Computed values

Formula & Symmetry & Method & Result \\
\hline
tetragonal SrHgZn$_2$F$_8$ & #82 & r2SCAN meta-GGA & valence-band hole effective mass within the ab plane 4.0 mₑ; m$_h$* along c 8.8 mₑ \\
Nb2Ga3 & P4/m & r2SCAN meta-GGA & mean Bader charge on niobium atoms 0.69 e; mean Bader charge on gallium atoms -0.46 e \\
rhombohedral Li$_2$AgScF$_6$ & #146 & r2SCAN meta-GGA & volume 12 Å³/atom \\
hexagonal LaPtSb & #186 & r2SCAN+rVV10 & R at λ = 450 nm 42 %; R at λ = 550 nm 43 %; R at λ = 633 nm 50 %; R at λ = 650 nm 50 % \\